Relaxed structures from a DFT study of Co on Ga's site at the threading mixed (a+c) dislocation in GaN (P63mc)

They can include metastable forms and reference structures, such as a clean host or a free molecule. Learned potentials proposed many of the starting structures, and made any amorphous part.

The defect in the dipole's cell (CoGa335N336, charge +1, net moment 1 μB), relaxed in r2SCAN:
672
Lattice="19.2073 -19.3712 2.4399 18.9034 19.3712 -3.2153 0 0 10.3674" pbc="T T T"
N 16.955 11.996 -1.873
N 21.716 9.215 -1.771
N 20.17 11.986 -1.759
N 23.339 11.994 -1.789
N 15.473 14.847 -1.825
N 18.723 14.772 -1.666
Ga 13.681 10.158 -1.557
N 21.919 14.763 -1.639
Ga 28.045 7.468 -1.464
N 17.444 17.577 -1.458
Ga 26.454 10.167 -1.355
N 20.622 17.538 -1.44
Ga 16.897 10.117 -1.28
Ga 15.341 12.945 -1.328
Ga 24.921 7.425 -1.183
Ga 23.305 10.159 -1.172
Ga 24.94 12.916 -1.18
Ga 26.637 4.717 -1.101
Ga 18.553 7.35 -1.14
Ga 21.765 7.389 -1.079
Ga 20.119 10.134 -1.148
Ga 18.576 12.9 -1.134
Ga 21.777 12.907 -1.09
Ga 17.154 15.703 -1.012
Ga 20.343 4.614 -0.909
Ga 23.523 4.649 -0.929
Ga 20.359 15.673 -0.944
Ga 28.587 2.102 -0.802
Ga 35.312 0.989 -0.664
Ga 32.165 1.296 -0.662
Ga 25.454 1.916 -0.686
Ga 19.08 18.455 -0.726
Ga 19.142 1.824 -0.621
Ga 22.3 1.868 -0.627
Ga 30.298 -0.512 -0.509
Ga 21.059 -0.925 -0.294
Ga 24.217 -0.888 -0.323
Ga 27.35 -0.804 -0.346
N 7.074 4.64 -0.285
N 32.55 4.838 -0.345
Ga 34.151 3.806 -0.176
Ga 12.847 0.54 -0.127
N 10.349 4.574 -0.116
N 8.861 7.395 -0.068
Ga 26.214 -3.634 0.016
Ga 9.877 0.841 0.029
Ga 3.557 0.919 0.042
Ga 6.724 0.911 0.034
N 31.324 -4.395 0.122
N 10.525 10.206 0.094
Ga 29.494 -3.576 0.235
N 12.119 7.323 0.215
Ga 16.794 -3.794 0.321
Ga 5.438 3.694 0.257
Ga 8.649 3.662 0.327
N 13.713 4.408 0.399
N 29.555 4.824 0.37
Ga 7.209 6.467 0.449
N 13.724 10.178 0.416
N 27.996 7.473 0.479
Ga 11.924 3.574 0.554
Ga 10.428 6.41 0.635
N 15.332 7.282 0.588
N 26.412 10.184 0.59
N 15.375 12.97 0.64
Ga 31.278 -6.304 0.724
N 12.203 -4.766 0.734
N 16.92 10.123 0.686
Ga 15.401 -6.577 0.843
Ga 31.199 4.101 0.779
N 26.61 4.689 0.842
N 18.571 7.331 0.823
N 24.902 7.418 0.762
N 20.119 10.136 0.809
N 23.284 10.167 0.778
N 18.573 12.921 0.827
N 24.896 12.946 0.769
N 10.647 -7.434 0.899
N 17.135 4.504 0.929
N 21.768 7.375 0.875
Ga 12.083 9.201 0.861
N 21.751 12.929 0.864
N 17.13 15.733 0.949
N 33.476 -1.653 0.986
N 23.534 4.623 1.023
Ga 13.674 6.286 1.013
Ga 29.617 6.629 0.976
N 20.321 15.706 1.012
Ga 13.851 -9.255 1.095
N 28.633 2.024 1.144
N 20.371 4.582 1.051
Ga 28.022 9.283 1.093
Ga 13.699 12.048 1.066
N 7.553 -7.387 1.245
Ga 13.846 -4.053 1.193
Ga 33.119 -3.542 1.231
Ga 15.281 9.17 1.185
N 19.032 18.495 1.229
Ga 12.278 -6.575 1.347
N 9.224 -4.665 1.272
N 35.33 1.04 1.297
N 32.203 1.354 1.273
N 19.171 1.78 1.339
N 22.335 1.835 1.329
N 25.492 1.877 1.269
Ga 26.509 6.536 1.344
Ga 16.938 11.979 1.343
N 30.293 -0.55 1.404
N 16.013 1.633 1.354
Ga 16.957 6.399 1.404
Ga 18.515 9.199 1.403
Ga 24.883 9.252 1.356
Ga 23.341 11.994 1.444
Ga 15.457 14.796 1.382
Ga 10.695 -9.23 1.525
N 6.157 -4.608 1.496
Ga 28.209 3.855 1.469
Ga 23.378 6.482 1.531
Ga 21.721 9.227 1.459
Ga 20.159 11.978 1.467
N 11.198 -1.983 1.565
N 24.247 -0.924 1.632
N 27.374 -0.853 1.603
Ga 15.616 3.505 1.592
Ga 20.196 6.452 1.552
Ga 18.703 14.748 1.555
Ga 21.901 14.748 1.59
N 8.053 -1.85 1.682
N 14.761 -1.367 1.705
N 17.906 -1.058 1.725
N 21.086 -0.964 1.663
Ga 35.142 -0.843 1.724
Ga 18.817 3.653 1.747
Ga 25.143 3.738 1.695
Ga 9.164 -6.501 1.79
N 4.889 -1.832 1.755
Ga 32.113 -0.567 1.849
N 12.831 0.57 1.803
Ga 22.003 3.7 1.774
N 34.131 3.89 1.77
Ga 17.423 17.541 1.767
Ga 20.595 17.515 1.787
Ga 10.828 -3.82 1.854
N 23.038 -3.711 1.943
N 19.879 -3.748 2.022
N 26.245 -3.674 1.977
N 3.581 0.943 1.998
N 6.749 0.939 1.989
N 9.892 0.883 1.98
Ga 23.964 0.95 2.047
Ga 27.14 1.033 1.979
Ga 30.311 1.439 1.977
N 23.062 -14.726 2.116
Ga 7.764 -3.708 2.135
Ga 17.671 0.829 2.106
Ga 20.806 0.911 2.08
Ga 33.829 2.038 2.08
N 19.893 -14.718 2.181
N 24.827 -11.969 2.247
N 21.628 -6.484 2.188
N 24.821 -6.459 2.167
N 29.508 -3.567 2.176
Ga 14.652 0.577 2.25
N 5.464 3.719 2.215
N 21.631 -11.978 2.266
N 23.272 -9.224 2.258
N 26.489 -9.199 2.315
N 28.059 -6.403 2.316
N 16.774 -3.879 2.258
Ga 4.628 -3.691 2.251
Ga 29.032 -1.682 2.331
N 8.681 3.698 2.29
N 16.781 -14.64 2.373
N 18.479 -11.959 2.432
N 20.098 -9.241 2.36
N 18.479 -6.532 2.376
Ga 19.557 -1.882 2.44
Ga 22.717 -1.84 2.383
Ga 25.877 -1.793 2.372
Ga 12.874 -1.396 2.407
Ga 9.701 -1.002 2.385
Ga 6.516 -0.931 2.447
N 7.232 6.487 2.409
Ga 19.59 -18.447 2.508
Ga 16.391 -2.033 2.535
Ga 3.342 -0.923 2.481
N 11.958 3.596 2.513
N 16.944 -9.246 2.626
N 31.105 3.737 2.583
N 10.464 6.43 2.602
Ga 21.469 -15.684 2.715
N 31.344 -6.295 2.7
Ga 21.494 -4.62 2.689
Ga 24.669 -4.585 2.662
Ga 11.559 1.7 2.713
Ga 2.034 1.847 2.723
Ga 5.204 1.849 2.705
Ga 8.379 1.817 2.721
Ga 18.331 -15.67 2.824
Ga 23.223 -12.909 2.847
N 15.344 -11.915 2.769
Ga 23.24 -7.371 2.841
N 15.343 -6.554 2.782
Ga 27.922 -4.505 2.784
N 12.119 9.196 2.834
Ga 20.065 -12.916 2.937
Ga 21.7 -10.151 2.936
Ga 24.875 -10.127 2.907
Ga 26.442 -7.331 2.895
Ga 18.391 -4.678 2.861
Ga 7.096 4.612 2.937
Ga 32.693 4.704 2.901
N 29.577 6.513 2.912
Ga 28.085 -10.116 3.031
N 13.791 -9.231 3.034
Ga 20.093 -7.404 2.953
N 13.728 -3.776 3.012
N 13.737 6.298 2.992
N 27.981 9.233 3.033
N 13.72 12.064 3.04
Ga 18.559 -10.153 3.122
Ga 29.677 -7.278 3.133
Ga 10.357 4.53 3.097
Ga 8.851 7.377 3.149
Ga 16.947 -12.871 3.184
N 12.2 -11.878 3.249
Ga 16.974 -7.429 3.243
N 33.114 -3.524 3.189
N 15.311 9.171 3.157
N 12.215 -6.522 3.286
Ga 15.319 -4.714 3.336
N 26.464 6.489 3.287
N 24.859 9.231 3.302
Ga 10.49 10.188 3.306
N 16.957 11.994 3.31
Ga 31.368 -4.437 3.35
N 28.141 3.768 3.404
N 16.984 6.379 3.37
Ga 12.081 7.295 3.425
N 18.529 9.195 3.364
N 21.716 9.216 3.413
N 20.17 11.988 3.425
N 23.338 11.995 3.395
N 15.483 14.837 3.354
Ga 15.424 -10.121 3.466
N 10.639 -9.2 3.466
N 15.543 3.521 3.527
N 20.188 6.428 3.509
N 23.349 6.449 3.482
N 18.72 14.778 3.518
N 21.917 14.765 3.545
Ga 13.84 -12.75 3.638
N 25.089 3.685 3.643
Ga 13.757 4.417 3.638
Ga 29.779 4.71 3.63
Ga 13.681 10.157 3.626
Ga 13.843 -7.432 3.686
N 9.104 -6.461 3.733
N 35.097 -0.809 3.676
N 18.775 3.623 3.705
N 21.958 3.658 3.729
Ga 28.063 7.439 3.721
N 20.614 17.542 3.744
N 17.424 17.592 3.729
N 10.733 -3.737 3.79
N 32.095 -0.529 3.792
Ga 15.299 7.287 3.799
Ga 26.459 10.159 3.83
Ga 12.269 -10.086 3.904
N 27.068 0.973 3.937
N 30.222 1.311 3.897
Ga 16.898 10.115 3.904
Ga 15.344 12.937 3.857
Ga 12.35 -4.721 3.98
N 20.753 0.862 4.033
N 23.902 0.896 4.002
N 33.821 2.114 4.03
Ga 18.553 7.35 4.043
Ga 24.924 7.425 4.001
Ga 20.119 10.135 4.035
Ga 23.305 10.159 4.012
Ga 18.575 12.903 4.05
Ga 24.941 12.914 4.004
Ga 10.709 -7.407 4.145
N 7.697 -3.659 4.082
N 17.622 0.79 4.055
Ga 17.088 4.555 4.142
Ga 26.635 4.721 4.088
Ga 21.765 7.39 4.104
Ga 21.776 12.909 4.094
N 4.576 -3.653 4.203
Ga 33.457 -1.722 4.176
N 14.615 0.55 4.183
Ga 17.151 15.71 4.173
Ga 20.357 15.676 4.24
N 22.667 -1.891 4.337
N 25.833 -1.85 4.328
N 28.97 -1.769 4.293
N 12.821 -1.324 4.343
N 9.641 -0.951 4.344
Ga 20.342 4.614 4.275
Ga 23.52 4.65 4.255
N 19.506 -1.937 4.395
N 3.289 -0.883 4.436
N 6.456 -0.884 4.403
Ga 28.566 2.086 4.385
N 19.611 -18.417 4.466
Ga 7.577 -7.383 4.488
Ga 9.252 -4.687 4.516
N 16.389 -2.111 4.486
Ga 35.296 0.989 4.523
Ga 32.126 1.357 4.46
Ga 25.448 1.914 4.492
Ga 19.071 18.459 4.459
N 21.445 -4.661 4.641
N 24.643 -4.62 4.622
Ga 30.323 -0.529 4.608
Ga 15.986 1.711 4.576
Ga 19.141 1.824 4.563
Ga 22.298 1.868 4.555
N 21.487 -15.661 4.668
Ga 6.15 -4.622 4.732
N 11.496 1.783 4.671
N 1.98 1.886 4.678
N 5.157 1.889 4.66
N 8.338 1.865 4.678
N 18.338 -15.64 4.772
N 23.232 -12.892 4.802
N 23.221 -7.386 4.796
N 18.314 -4.736 4.806
N 27.918 -4.555 4.753
Ga 11.145 -2.068 4.799
Ga 27.356 -0.808 4.829
N 32.58 4.793 4.825
N 20.057 -12.899 4.886
N 21.685 -10.149 4.887
N 24.882 -10.123 4.865
N 20.047 -7.425 4.9
N 26.448 -7.345 4.858
Ga 8.021 -1.882 4.909
Ga 14.732 -1.283 4.942
Ga 17.883 -0.995 4.946
Ga 21.058 -0.925 4.89
Ga 24.217 -0.888 4.86
N 7.074 4.64 4.899
N 28.111 -10.114 4.997
Ga 4.861 -1.854 4.983
Ga 34.192 3.818 5.035
N 16.916 -12.849 5.12
N 18.521 -10.154 5.066
N 29.717 -7.29 5.107
Ga 12.847 0.54 5.057
N 10.349 4.575 5.068
N 8.861 7.395 5.116
Ga 18.077 -17.501 5.225
N 16.903 -7.463 5.185
Ga 23.011 -3.678 5.17
Ga 26.211 -3.636 5.199
Ga 9.876 0.841 5.213
Ga 3.555 0.919 5.226
Ga 6.724 0.911 5.218
Ga 23.102 -14.752 5.346
N 15.201 -4.808 5.274
N 31.322 -4.396 5.301
Ga 19.863 -3.708 5.254
N 10.525 10.207 5.277
Ga 19.951 -14.753 5.416
N 15.364 -10.15 5.406
Ga 21.626 -6.459 5.421
Ga 24.802 -6.434 5.393
Ga 29.48 -3.566 5.404
Ga 5.439 3.694 5.441
N 12.119 7.323 5.399
Ga 21.664 -11.989 5.499
Ga 24.839 -11.979 5.473
Ga 23.278 -9.215 5.488
Ga 26.475 -9.196 5.537
Ga 28.021 -6.387 5.535
Ga 16.793 -3.795 5.505
Ga 8.65 3.663 5.511
Ga 16.855 -14.698 5.597
N 13.776 -12.828 5.565
Ga 20.125 -9.233 5.597
N 13.767 -7.474 5.625
Ga 18.499 -6.503 5.618
N 13.713 4.408 5.582
N 29.731 4.668 5.592
Ga 7.21 6.467 5.633
N 13.725 10.177 5.599
Ga 18.535 -11.978 5.671
Ga 11.924 3.574 5.738
N 28.037 7.423 5.657
N 12.209 -10.137 5.843
Ga 10.428 6.411 5.819
N 15.333 7.281 5.772
N 26.428 10.164 5.774
N 15.375 12.971 5.825
Ga 16.993 -9.256 5.871
Ga 31.275 -6.305 5.903
N 12.202 -4.768 5.918
N 24.918 7.408 5.948
N 16.921 10.123 5.87
Ga 15.417 -11.958 6.015
Ga 15.4 -6.58 6.027
Ga 31.39 3.82 6.024
N 26.642 4.676 6.029
N 18.573 7.331 6.007
Ga 12.083 9.201 6.045
N 20.122 10.135 5.993
N 23.291 10.162 5.962
N 18.574 12.92 6.01
N 21.754 12.927 6.048
N 24.902 12.938 5.953
N 10.644 -7.437 6.084
N 17.136 4.504 6.113
Ga 29.666 6.528 6.112
N 21.773 7.374 6.059
N 17.131 15.733 6.133
N 33.466 -1.67 6.151
N 20.374 4.581 6.235
N 23.544 4.621 6.207
Ga 13.675 6.286 6.197
N 20.322 15.706 6.196
Ga 13.85 -9.26 6.277
N 31.963 1.902 6.32
N 28.61 1.972 6.34
Ga 28.041 9.247 6.266
Ga 13.702 12.044 6.251
N 7.553 -7.392 6.431
Ga 13.845 -4.056 6.377
Ga 33.114 -3.591 6.382
Ga 15.282 9.169 6.369
N 19.036 18.496 6.412
Ga 12.293 -11.925 6.501
Ga 12.277 -6.578 6.531
N 9.223 -4.666 6.456
N 35.243 1.067 6.493
N 16.012 1.633 6.538
N 19.17 1.78 6.522
N 22.331 1.834 6.512
N 25.482 1.873 6.45
Ga 26.53 6.524 6.527
Ga 24.891 9.245 6.538
Ga 16.939 11.98 6.528
N 30.331 -0.571 6.557
Ga 28.252 3.825 6.619
Ga 16.958 6.399 6.588
Ga 18.516 9.199 6.587
Ga 21.724 9.225 6.643
Ga 23.344 11.99 6.628
Ga 15.456 14.798 6.57
Ga 10.698 -9.236 6.71
N 6.156 -4.609 6.681
N 11.197 -1.984 6.749
Ga 20.199 6.451 6.736
Ga 23.386 6.48 6.713
Ga 20.161 11.977 6.65
Ga 18.704 14.746 6.739
N 21.086 -0.964 6.847
N 24.248 -0.924 6.815
N 27.376 -0.854 6.784
Ga 15.617 3.505 6.777
Ga 21.903 14.746 6.774
N 4.886 -1.831 6.939
N 8.051 -1.849 6.866
N 14.761 -1.368 6.889
N 17.906 -1.058 6.908
Ga 35.119 -0.829 6.911
Ga 18.819 3.653 6.931
Ga 25.158 3.736 6.875
Ga 9.165 -6.503 6.974
Ga 10.828 -3.821 7.038
N 12.83 0.57 6.987
Ga 22.009 3.7 6.958
N 34.111 3.952 6.98
Ga 17.431 17.539 6.951
Ga 20.598 17.514 6.971
N 23.038 -3.711 7.127
Ga 32.046 -0.896 7.118
Ga 30.259 1.306 7.126
N 18.02 -17.456 7.183
N 19.878 -3.748 7.206
N 26.244 -3.675 7.161
N 3.572 0.944 7.182
N 6.745 0.94 7.173
N 9.891 0.883 7.164
Ga 23.957 0.951 7.232
Ga 27.113 1.028 7.172
N 23.064 -14.725 7.3
Ga 7.763 -3.708 7.319
N 29.499 -3.551 7.343
Ga 17.671 0.829 7.29
Ga 20.804 0.911 7.264
Ga 33.737 2.11 7.266
N 19.899 -14.718 7.366
N 21.633 -11.978 7.449
N 24.828 -11.969 7.431
N 23.273 -9.224 7.442
N 21.628 -6.484 7.372
N 24.821 -6.459 7.351
N 16.773 -3.881 7.442
Ga 4.628 -3.691 7.435
Ga 14.652 0.577 7.434
N 5.461 3.719 7.399
N 16.799 -14.638 7.54
N 20.099 -9.241 7.544
N 26.49 -9.198 7.499
N 28.061 -6.401 7.5
Ga 29.003 -1.688 7.522
N 8.68 3.698 7.473
N 18.485 -11.958 7.614
N 18.478 -6.534 7.56
Ga 19.556 -1.882 7.624
Ga 22.717 -1.84 7.566
Ga 25.873 -1.797 7.555
Ga 12.874 -1.396 7.59
Ga 9.7 -1.002 7.569
Ga 6.514 -0.931 7.631
N 7.232 6.487 7.593
Ga 19.587 -18.449 7.694
Ga 16.391 -2.034 7.718
Ga 3.338 -0.923 7.665
N 11.957 3.596 7.696
N 16.942 -9.249 7.813
Ga 24.669 -4.586 7.846
N 10.464 6.43 7.786
Ga 21.472 -15.685 7.899
N 31.345 -6.298 7.882
Ga 21.494 -4.62 7.873
Ga 11.559 1.7 7.896
Ga 2.021 1.848 7.906
Ga 5.2 1.85 7.888
Ga 8.377 1.817 7.905
Ga 18.337 -15.671 8.003
Ga 23.224 -12.908 8.031
N 15.344 -11.928 7.956
Ga 23.24 -7.371 8.025
N 15.342 -6.557 7.965
Ga 18.391 -4.679 8.045
Ga 27.925 -4.502 7.966
N 31.229 4.055 7.955
N 12.119 9.197 8.018
Ga 20.068 -12.916 8.12
Ga 21.701 -10.151 8.119
Ga 24.876 -10.127 8.091
Ga 20.093 -7.404 8.136
Ga 26.443 -7.33 8.078
Ga 7.095 4.612 8.12
N 29.55 6.566 8.054
Ga 28.085 -10.116 8.215
N 13.791 -9.237 8.216
N 13.727 -3.779 8.196
Co 32.732 4.812 8.156
N 13.737 6.298 8.175
N 27.977 9.248 8.21
N 13.72 12.064 8.223
Ga 18.56 -10.153 8.305
Ga 29.678 -7.279 8.318
Ga 10.356 4.53 8.28
Ga 8.85 7.377 8.333
N 15.311 9.171 8.341
Ga 16.953 -12.871 8.359
N 12.233 -11.906 8.443
Ga 16.972 -7.432 8.426
N 33.114 -3.523 8.351
N 12.215 -6.527 8.471
Ga 15.319 -4.717 8.52
N 26.465 6.487 8.473
N 18.529 9.196 8.548
N 24.859 9.23 8.485
Ga 10.491 10.189 8.489
Ga 15.42 -10.136 8.643
N 10.648 -9.215 8.65
Ga 31.392 -4.453 8.552
N 28.153 3.76 8.557
N 16.984 6.379 8.553
Ga 12.081 7.295 8.609
N 15.544 3.521 8.711
N 20.188 6.428 8.693
N 23.349 6.448 8.664
Ga 13.853 -12.836 8.796
N 25.094 3.683 8.823
Ga 13.758 4.417 8.821
Ga 29.682 4.833 8.828
Ga 13.843 -7.439 8.868
N 9.108 -6.468 8.917
N 35.104 -0.807 8.858
N 18.776 3.623 8.889
N 21.96 3.658 8.912
N 10.734 -3.74 8.973
N 32.086 -0.577 8.969
Ga 15.299 7.287 8.982
Ga 12.277 -10.11 9.082
N 27.084 0.982 9.128
N 30.278 1.355 9.071
Ga 12.35 -4.725 9.163
N 17.623 0.79 9.239
N 20.755 0.862 9.217
N 23.907 0.898 9.187
N 33.805 2.099 9.211
Ga 10.712 -7.418 9.326
N 7.699 -3.662 9.265
Ga 17.089 4.555 9.326
N 4.579 -3.656 9.387
Ga 33.491 -1.724 9.411
N 14.615 0.55 9.367
N 22.667 -1.891 9.52
N 25.833 -1.847 9.51
N 28.966 -1.749 9.467
N 12.821 -1.324 9.526
N 9.642 -0.952 9.528
N 19.507 -1.936 9.579
N 3.291 -0.884 9.619
N 6.457 -0.886 9.587
N 19.583 -18.41 9.652
Ga 7.584 -7.396 9.669
Ga 9.254 -4.692 9.699
N 16.389 -2.111 9.669
N 21.446 -4.66 9.825
N 24.646 -4.618 9.806
Ga 15.987 1.711 9.76
N 5.158 1.889 9.843
N 21.481 -15.661 9.853
Ga 6.153 -4.626 9.915
N 27.925 -4.548 9.938
N 11.496 1.783 9.854
N 1.981 1.887 9.86
N 8.338 1.865 9.862
N 18.32 -15.633 9.955
N 23.232 -12.892 9.985
N 24.882 -10.123 10.049
N 23.221 -7.385 9.98
N 26.45 -7.343 10.042
N 18.315 -4.736 9.99
Ga 11.146 -2.07 9.982
N 20.058 -12.9 10.069
N 21.685 -10.149 10.071
N 20.048 -7.424 10.083
Ga 8.022 -1.884 10.092
Ga 14.732 -1.283 10.126
Ga 17.884 -0.995 10.13
N 18.523 -10.151 10.25
N 28.111 -10.113 10.181
Ga 4.863 -1.855 10.166
N 16.924 -12.84 10.303
N 29.719 -7.289 10.291
Ga 18.042 -17.491 10.406
N 16.902 -7.464 10.369
Ga 19.864 -3.708 10.438
Ga 23.012 -3.677 10.354
Ga 23.099 -14.753 10.53
N 15.202 -4.806 10.458
Ga 19.944 -14.753 10.6
N 15.358 -10.151 10.586
Ga 21.627 -6.458 10.605
Ga 24.802 -6.433 10.577
Ga 21.665 -11.989 10.683
Ga 24.839 -11.979 10.657
Ga 23.279 -9.214 10.671
Ga 26.475 -9.195 10.721
Ga 28.023 -6.386 10.719
Ga 16.852 -14.681 10.8
N 13.785 -12.841 10.768
Ga 20.127 -9.231 10.781
N 13.769 -7.473 10.808
Ga 18.5 -6.503 10.801
Ga 18.543 -11.974 10.856
N 12.214 -10.13 11.023
Ga 16.993 -9.255 11.052
Ga 15.44 -11.949 11.2
Ga 12.269 -11.91 11.68
N 18.022 -17.451 12.359
